DFT results

r2SCAN+rVV10 run on a-Si₃N₄ with NH₂ and NH surface densities of 4.3 and 4.3 nm⁻², band of the umbrella of CH3 bonded to Si (3 modes per cell) at the reacting site after the step N-H* + SiMe3(NMe2) → N-SiMe3* + HNMe2, 1.2 nm² cell (remark: not checked against measurements; one small patch, and a learned potential made the glass; the product may have lower forms) finished: infrared intensity (per cell, field normal to the surface) = 16 km/mol